DFT results

compound & symmetry & case & functional & average nearest-neighbour interatomic distance [Å] & height difference between the highest and lowest nuclei in the film [Å] & closest atom–atom distance [Å] \\
\hline
YNbO4 & P2/c & (001) surface, 7.9 Å film & GGA-PBEsol & 1.934 & 7.207 & 1.831 \\